diamond-cubic Ge [Fd-3m], Y on Ge's site, at the measured lattice, charge 0, spin 1/2, about C3v symmetry, nucleus: Ge with 3 Ge at 2.41 to 2.61 Å and 1 Y at 2.69 Å, 3.51 Å from the atom with the most spin, mean of 3 alike | r²SCAN on HSE06 geometries (remark: this charge is never the stable one; probably depends on the cell's size; sensitive to the k-mesh; the isotropic part lacks core polarization) | isotropic ⁷³Ge hyperfine constant: -21.3 MHz | ⁷³Ge dipolar hyperfine constant T (A∥ = a_iso + 2T): -2.85 MHz
zinc-blende SiGe [F-43m], mercury-for-silicon substitution, an ordered alloy, charge +1, spin 3/2, about Td symmetry, nucleus: Ge with 3 Si at 2.38 Å and 1 Hg at 2.59 Å, 2.59 Å from the atom with the most spin, mean of 4 alike | r²SCAN on HSE06 geometries (remark: the ground state is unsure; probably depends on the cell's size; sensitive to the k-mesh; the isotropic part lacks core polarization) | isotropic ⁷³Ge hyperfine constant: -4.43 MHz | ⁷³Ge dipolar hyperfine constant T (A∥ = a_iso + 2T): -3.81 MHz
α-quartz GeO2 [P3121], Y on Ge's site next to a vacancy of O, charge 0, spin 1/2, about C1 symmetry, nucleus: Ge with 3 O at 1.77 to 1.82 Å, with the most spin | HSE06 (remark: this charge is never the stable one; the isotropic part lacks core polarization) | isotropic ⁷³Ge hyperfine constant: -703 MHz | ⁷³Ge dipolar hyperfine constant T (A∥ = a_iso + 2T): -20.9 MHz